DFT results

Calculations on an isolated Ru adatom on 2 ML of pseudomorphic Ag on W(110) with transition-state theory on RPBE with r²SCAN+rVV10's prefactor (remark: not checked against measurements; the added element's arrangement is assumed) yield a hopping rate per path in the easiest direction at 25 °C of 1.2e+07 s⁻¹ and a hopping rate per path in the easiest direction at 100 °C of 1.4e+08 s⁻¹.